DFT results

Within PBEsol, Ho-doped polar orthorhombic Hf0.5Zr0.5O2 (Pca2₁) with Ho on 18.8% of cation sites and charge-compensating vacancies on 4.69% of O sites (no applied stress, random alloy modelled by one Hf13Zr13Ho6O61 SQS, single-domain, axis convention: 1 the longest axis, 3 parallel to P on the fluorite-referenced branch) (remark: not checked against measurements; the polar phase is strongly distorted; a more distorted form of the stress-free polar phase is lower) is found to have a piezoelectric constant e31 of 0.61 C/m², a piezoelectric constant e32 of -0.27 C/m², a piezoelectric constant e15 of 0.23 C/m² and a piezoelectric constant e24 of 0.34 C/m².
Within r2SCAN+rVV10, polar orthorhombic (Pca21) HfO2 with Y on 6.25% of the cation sites and V on 6.25% of the cation sites (stress-free, one quasi-random Hf28Y2V2O64 cell, single domain, axis 1 the long one and 3 along the polarization as counted from fluorite) (remark: not checked against measurements) is found to have a piezoelectric constant e31 of -3.17 C/m², a piezoelectric constant e32 of -2.23 C/m², a piezoelectric constant e15 of 0.39 C/m² and a piezoelectric constant e24 of 0.80 C/m².